Computed values

At the PBEsol level, LuCuS2 in P3m1 (remark: without LO-TO splitting) shows a highest phonon wavenumber at q = 0 (without LO–TO splitting) of 349 cm⁻¹.

According to PET-MAD-S 1.6 (machine-learned potential), Ge2Sb2Te5 in Cm (uniaxial [001] strain of +1.5%) has a strain-induced change in total energy of 1.072 meV atom⁻¹ and a uniaxial stress σ (positive in tension) of 0.729 GPa.

At the PBE level, RuAl2N3 in Pmmn shows an electronic DOS in a window of about ±0.4 eV centered on the Fermi energy of 0.325 states/eV per atom.

According to LDA, SnTe in R-3m (remark: doubtful: it includes the strain energy of another functional's geometry) has an E_form of -0.2 eV atom⁻¹. As measured, SnTe (Fm-3m) has a formation enthalpy of -60.67 kJ/mol.

At the PBE level, a two-dimensional crystal of ZnO shows a mean NN distance of 2.020 Å, a vertical height h between the lowest and highest atoms of 0.001 Å, an a of 2.856 Å and an average of the 4 shortest interatomic distances from the Zn site of 2.020 Å.

According to LDA, RuNi2Si6 in I4/mmm (remark: doubtful: it includes the strain energy of another functional's geometry) has an E_form of -0.4 eV atom⁻¹.

At the PBEsol level, ordered Cd0.5Zn0.5Se in P3m1 shows a K0 of 56 GPa.

According to r²SCAN, Heusler MgNi2In has a density of states at the Fermi level of 0.567 states/eV per atom and an average Fermi velocity of 6.117 10⁵ m/s.

At the PET-MAD-S 1.6 (machine-learned potential) level, ordered Ta0.5Nb0.5N in P-6m2 (P-6m2-ordered, unlike-pair fraction 50%) shows an energy difference ΔE with respect to the P-3m1 arrangement having 25% dissimilar-atom pairs of -4.359 meV atom⁻¹.

According to SevenNet-l3i5 (machine-learned potential), Zr2CN in P4/mmm has an average volume per atom of 13 Å³ per atom.

According to rigid-ion Morse (force field), Ba3SnTi2O9 in P4/mmm has an elastic constant C44 of 117.6 GPa, a νH of 0.261, an aggregate compressional wave velocity VP of 6.596 km/s, a transverse sound velocity vt of the polycrystalline aggregate of 3.753 km/s and a Debye temperature from elastic constants of 525.0 K.

At the PBE level, TaNb3N4 in R-3m (remark: doubtful: it includes the strain energy of another functional's geometry) shows an E_form of -1.0 eV atom⁻¹.